Simulation summary

r2SCAN+rVV10 run on C12H10Br2HgN2 [P-1, triclinic] finished: formation energy from the elements = -0.04 eV per atom
r2SCAN+U shifted to the HSE06 gap run on CoRaO3 [P63/mmc, hexagonal] finished: n(0) = 2.30, electronic part of the relative permittivity (εel) = 5.27, real part of the complex refractive index at 589 nm = 2.43, long-wavelength Δn = 0.275, double refraction for 589 nm light = 0.348, Abbe value = 11